{"formula": "Ag2GeTe2S", "sg": "Cmc2_1", "xc": "r2SCAN+rVV10", "m*_DOS,e [m0]": 0.11, "hole density-of-states effective mass [m0]": 1.41, "smallest splitting between the lowest and next conduction bands near the conduction band minimum [eV]": 0.63, "m*_e along the lightest axis [m0]": 0.08, "electron effective mass in the heaviest direction [m0]": 0.18, "splitting between the spin-up and spin-down conduction band minima [eV]": 0.00}
{"formula": "Ba2ZnTeO6", "sg": "Fm-3m", "xc": "r2SCAN, without spin-orbit coupling, at 300 K", "m*_DOS,e [m0]": 0.25, "hole density-of-states effective mass [m0]": 7.16}